Relaxed structures from a DFT study of the gas-phase ligand exchange Cu(dmap)2 + SiH2I2 → Cu(dmap)I + SiH2IOCH(CH2N(CH3)2)(CH3); dmap: 1-dimethylamino-2-propoxide

They can include metastable forms and fragments. Learned potentials proposed many of the starting structures.

A free molecule (5 C, 14 H, 1 I, 1 N, 1 O and 1 Si atoms, singlet), relaxed in ωB97X-D3(BJ):
23
pbc="F F F"
C -1.584 2.23 0.774
H -2.129 2.228 -0.182
H -1.212 3.249 0.956
H -2.282 1.962 1.584
C -0.421 1.253 0.72
H 0.127 1.301 1.679
C -0.88 -0.184 0.469
H -1.648 -0.185 -0.321
H -1.313 -0.647 1.374
N 0.273 -0.932 -0.041
C -0.108 -2.179 -0.705
H -0.528 -2.908 0.011
H 0.78 -2.619 -1.184
H -0.853 -1.968 -1.484
C 1.276 -1.186 1.001
H 1.652 -0.237 1.404
H 0.852 -1.79 1.823
H 2.124 -1.725 0.558
O 0.475 1.622 -0.313
Si 1.052 0.572 -1.462
H 2.327 -0.152 -1.261
H 0.079 -0.041 -2.396
I 1.941 2.336 -3.004

The products' complex (10 C, 1 Cu, 26 H, 2 I, 2 N, 2 O and 1 Si atoms, doublet), relaxed in ωB97X-D3(BJ):
44
pbc="F F F"
Cu 0.06 -0.867 -0.611
C -0.154 3.004 -1.84
H 0.532 3.69 -2.367
H -0.13 3.241 -0.764
H -1.175 3.186 -2.208
C 0.223 1.541 -2.065
H 0.207 1.36 -3.164
O -0.667 0.69 -1.415
C 1.631 1.258 -1.552
H 1.717 1.647 -0.525
H 2.416 1.733 -2.172
N 1.85 -0.202 -1.476
C 1.896 -0.813 -2.816
H 2.082 -1.889 -2.707
H 0.934 -0.675 -3.325
H 2.7 -0.357 -3.423
C 3.106 -0.478 -0.768
H 3.079 -0.002 0.221
H 3.227 -1.561 -0.641
H 3.964 -0.071 -1.333
C -0.874 1.751 2.664
H -0.519 2.376 1.83
H -0.187 1.868 3.512
H -1.871 2.106 2.967
C -0.945 0.3 2.214
H -1.227 -0.337 3.073
O 0.351 -0.127 1.745
C -1.981 0.151 1.097
H -1.863 0.974 0.381
H -2.988 0.213 1.554
N -1.854 -1.096 0.323
C -2.096 -2.267 1.177
H -1.32 -2.361 1.943
H -3.087 -2.183 1.662
H -2.063 -3.177 0.567
C -2.838 -1.1 -0.776
H -3.868 -1.093 -0.374
H -2.667 -0.223 -1.41
H -2.695 -2.013 -1.372
I 1.882 -0.038 4.744
Si 1.28 -1.146 2.649
H 0.538 -2.346 3.075
H 2.538 -1.394 1.944
I 0.858 -3.273 -0.238

An intermediate (10 C, 1 Cu, 26 H, 2 I, 2 N, 2 O and 1 Si atoms, doublet), relaxed in ωB97X-D3(BJ):
44
pbc="F F F"
Cu 0.344 -0.182 0.262
C -0.413 -0.075 -3.875
H 0.078 0.499 -4.678
H -1.363 0.419 -3.618
H -0.639 -1.078 -4.261
C 0.482 -0.155 -2.644
H 1.414 -0.689 -2.905
O -0.172 -0.858 -1.587
C 0.821 1.243 -2.142
H -0.119 1.806 -2.029
H 1.446 1.776 -2.882
N 1.472 1.21 -0.826
C 2.868 0.753 -0.899
H 3.258 0.658 0.123
H 2.923 -0.232 -1.377
H 3.485 1.472 -1.469
C 1.419 2.532 -0.185
H 0.373 2.852 -0.088
H 1.845 2.454 0.821
H 1.972 3.278 -0.786
C 0.352 1.338 4.036
H 0.161 2.352 3.648
H 1.4 1.292 4.367
H -0.297 1.162 4.909
C 0.116 0.302 2.939
H 0.289 -0.704 3.381
O 0.975 0.528 1.862
C -1.321 0.364 2.422
H -1.505 1.389 2.063
H -2.074 0.126 3.197
N -1.469 -0.553 1.266
C -1.641 -1.938 1.738
H -0.78 -2.238 2.347
H -2.562 -2.022 2.344
H -1.711 -2.621 0.884
C -2.612 -0.168 0.426
H -3.556 -0.202 1.001
H -2.463 0.853 0.047
H -2.683 -0.851 -0.43
I -0.291 -5.307 -1.654
Si -0.171 -2.701 -1.64
H -1.578 -2.669 -1.206
H 0.325 -2.715 -3.028
I 1.6 -2.699 0.121
